r²SCAN on HSE06 geometries gives the complex formed by a manganese dopant on a gallium site and a beryllium dopant on a gallium site in GaN (charge -1, spin 2, about Cs symmetry, nucleus: Ga with 4 N at 1.95 to 1.96 Å, 3.18 Å from the atom with the most spin) an e²qQ/h for ⁶⁹Ga of 3.13 MHz and a N↑ − N↓ in the atom's Voronoi cell of 0.003 electrons.